With r2SCAN, we obtain for an O atom (bonded to 2 In and 1 Ga; 3.01 Å from the defect) at an O vacancy (charge +2; the missing O was bonded to 2 In and 1 Ga; nearest metals In at 1.6 Å, Ga at 2.6 Å, In at 2.6 Å, Ga at 3.1 Å and Ga at 3.6 Å) in a-In-Ga-O (cation ratio In:Ga = 1:2) (remark: not checked against measurements; a learned potential made the glass; includes a lasting rearrangement of the glass; without the cell's charged background, about 0.2 eV higher per unit of positive charge; with the core hole its sign may differ) an initial-state O 1s binding-energy shift (relative to its element's mean in the defect-free film) of 0.24 eV and an initial-state O 1s binding-energy shift (relative to the same atom without the defect) of 0.17 eV.
Calculations on an O atom (bonded to 1 In, 1 Ga and 1 Zn; to 2 In, 1 Ga and 1 Zn without the defect; 3.71 Å from the defect) at interstitial H (charge -1; as a hydroxyl; nearest metals Ga at 2.4 Å, In at 2.7 Å, Ga at 2.8 Å, Ga at 3.0 Å and Ga at 3.0 Å) in a-In–Ga–Zn–O with cation ratio In:Ga:Zn = 3:2:1 with r2SCAN (remark: not checked against measurements; a learned potential made the glass; metals trap two of the electrons, and in HSE06 such forms are almost never as stable as charge +1; without the cell's charged background, about 0.2 eV higher per unit of positive charge; with the core hole its sign may differ) yield an initial-state O 1s binding-energy shift (relative to its element's mean in the defect-free film) of -0.10 eV and an initial-state O 1s binding-energy shift (relative to the same atom without the defect) of -0.22 eV.
Calculations on an O atom (bonded to 2 In and 2 Zn; 3.46 Å from the defect) at an O vacancy (charge +2; the missing O was bonded to 1 In, 1 Ga and 1 Zn; nearest metals Ga at 1.8 Å, Zn at 2.1 Å, In at 2.4 Å, Zn at 3.3 Å and In at 3.4 Å) in a-In–Ga–Zn–O with cation ratio In:Ga:Zn = 5:1:3 with r2SCAN (remark: not checked against measurements; a learned potential made the glass; without the cell's charged background, about 0.2 eV higher per unit of positive charge; with the core hole its sign may differ) yield an initial-state O 1s binding-energy shift (relative to its element's mean in the defect-free film) of 0.01 eV and an initial-state O 1s binding-energy shift (relative to the same atom without the defect) of -0.27 eV.
With r2SCAN, we obtain for an O atom (bonded to 1 In and 2 Ga; 2.62 Å from the defect) at interstitial H (charge +1; as a hydroxyl; nearest metals Ga at 2.3 Å, Ga at 2.5 Å, Ga at 2.7 Å, In at 2.9 Å and In at 3.1 Å) in amorphous In-Ga oxide (In:Ga = 1:5) (remark: not checked against measurements; a learned potential made the glass; without the cell's charged background, about 0.2 eV higher per unit of positive charge; with the core hole its sign may differ) an initial-state O 1s binding-energy shift (relative to its element's mean in the defect-free film) of -0.20 eV and an initial-state O 1s binding-energy shift (relative to the same atom without the defect) of 0.12 eV.
Calculations on an O atom (bonded to 1 In and 2 Ga; 2.57 Å from the defect) at interstitial H (charge -1; as H on metal; nearest metals In at 1.9 Å, In at 2.0 Å, Ga at 2.7 Å, In at 3.1 Å and Zn at 3.2 Å) in a-In–Ga–Zn–O with cation ratio In:Ga:Zn = 2:3:1 with r2SCAN (remark: not checked against measurements; a learned potential made the glass; usually not the lowest form at this charge; includes a lasting rearrangement of the glass; without the cell's charged background, about 0.2 eV higher per unit of positive charge; with the core hole its sign may differ) yield an initial-state O 1s binding-energy shift (relative to its element's mean in the defect-free film) of 0.13 eV and an initial-state O 1s binding-energy shift (relative to the same atom without the defect) of -0.26 eV.
With r2SCAN, we obtain for an O atom (bonded to 3 Ga; 3.38 Å from the defect) at interstitial H (charge -1; as H on metal; nearest metals Ga at 1.7 Å, Zn at 1.9 Å, Ga at 2.5 Å, Ga at 2.6 Å and Ga at 3.2 Å) in a-In–Ga–Zn–O with cation ratio In:Ga:Zn = 1:4:1 (remark: not checked against measurements; a learned potential made the glass; usually not the lowest form at this charge; without the cell's charged background, about 0.2 eV higher per unit of positive charge; with the core hole its sign may differ) an initial-state O 1s binding-energy shift (relative to its element's mean in the defect-free film) of -0.46 eV and an initial-state O 1s binding-energy shift (relative to the same atom without the defect) of -0.15 eV.
Calculations on an O atom (bonded to 3 Ga; 3.63 Å from the defect) (the lower in shift of 2 such) at an O vacancy (charge +2; the missing O was bonded to 3 Ga; nearest metals Ga at 1.7 Å, Ga at 2.1 Å, Ga at 2.8 Å, Ga at 3.1 Å and Ga at 3.6 Å) in Ga2O3 (amorphous) with r2SCAN (remark: not checked against measurements; a learned potential made the glass; includes a lasting rearrangement of the glass; without the cell's charged background, about 0.2 eV higher per unit of positive charge; with the core hole its sign may differ) yield an initial-state O 1s binding-energy shift (relative to its element's mean in the defect-free film) of 0.28 eV and an initial-state O 1s binding-energy shift (relative to the same atom without the defect) of 0.62 eV.
With r2SCAN, we obtain for an O atom (bonded to 2 In and 2 Zn; 2.95 Å from the defect) at interstitial H (charge -1; as a hydroxyl; nearest metals Zn at 2.5 Å, Zn at 2.5 Å, Zn at 2.6 Å, Zn at 2.7 Å and In at 2.9 Å) in a-In-Zn-O (cation ratio In:Zn = 1:5) (remark: not checked against measurements; a learned potential made the glass; it may ionize in a larger cell; metals trap two of the electrons, and in HSE06 such forms are almost never as stable as charge +1; includes a lasting rearrangement of the glass; without the cell's charged background, about 0.2 eV higher per unit of positive charge; with the core hole its sign may differ) an initial-state O 1s binding-energy shift (relative to its element's mean in the defect-free film) of 0.12 eV and an initial-state O 1s binding-energy shift (relative to the same atom without the defect) of -0.06 eV.
With r2SCAN, we obtain for an O atom (bonded to 1 In, 1 Ga and 1 Zn; 3.50 Å from the defect) at an O vacancy holding one H (charge -1; as H on metal; the missing O was bonded to 2 In and 2 Zn; nearest metals Zn at 1.7 Å, Zn at 1.9 Å, In at 2.4 Å, Zn at 2.5 Å and Ga at 3.2 Å) in a-In–Ga–Zn–O with cation ratio In:Ga:Zn = 3:1:1 (remark: not checked against measurements; a learned potential made the glass; it may ionize in a larger cell; metals trap two of the electrons, and in HSE06 such forms are almost never as stable as charge +1; includes a lasting rearrangement of the glass; without the cell's charged background, about 0.2 eV higher per unit of positive charge; with the core hole its sign may differ) an initial-state O 1s binding-energy shift (relative to its element's mean in the defect-free film) of -0.39 eV and an initial-state O 1s binding-energy shift (relative to the same atom without the defect) of -0.52 eV.
Calculations on an O atom (bonded to 1 Ga and 2 Zn; 3.90 Å from the defect) at interstitial H (charge +1; as a hydroxyl; nearest metals Ga at 2.3 Å, Ga at 2.5 Å, Zn at 2.6 Å, Ga at 2.6 Å and Zn at 3.1 Å) in a-Ga-Zn-O (cation ratio Ga:Zn = 5:1) with r2SCAN (remark: not checked against measurements; a learned potential made the glass; without the cell's charged background, about 0.2 eV higher per unit of positive charge; with the core hole its sign may differ) yield an initial-state O 1s binding-energy shift (relative to its element's mean in the defect-free film) of -0.13 eV and an initial-state O 1s binding-energy shift (relative to the same atom without the defect) of 0.27 eV.
Calculations on an O atom (bonded to 1 Ga and 2 Zn; to 2 Ga and 1 Zn without the defect; 2.36 Å from the defect) at interstitial H (charge -1; as a hydroxyl; nearest metals Ga at 2.5 Å, Zn at 2.6 Å, Zn at 2.8 Å, Zn at 2.8 Å and Ga at 3.1 Å) in a-Ga-Zn-O (cation ratio Ga:Zn = 1:1) with r2SCAN (remark: not checked against measurements; a learned potential made the glass; metals trap two of the electrons; includes a lasting rearrangement of the glass; without the cell's charged background, about 0.2 eV higher per unit of positive charge; with the core hole its sign may differ) yield an initial-state O 1s binding-energy shift (relative to its element's mean in the defect-free film) of -0.52 eV and an initial-state O 1s binding-energy shift (relative to the same atom without the defect) of -0.35 eV.
Calculations on an O atom (bonded to 4 In; 3.77 Å from the defect) at an O vacancy holding two H (charge 0; as two H on metals; the missing O was bonded to 2 In and 2 Zn; nearest metals Zn at 2.1 Å, In at 2.3 Å, In at 2.5 Å, In at 3.0 Å and Zn at 3.3 Å) in a-In-Zn-O (cation ratio In:Zn = 2:1) with r2SCAN (remark: not checked against measurements; a learned potential made the glass; includes a lasting rearrangement of the glass; with the core hole its sign may differ) yield an initial-state O 1s binding-energy shift (relative to its element's mean in the defect-free film) of -0.05 eV and an initial-state O 1s binding-energy shift (relative to the same atom without the defect) of -0.39 eV.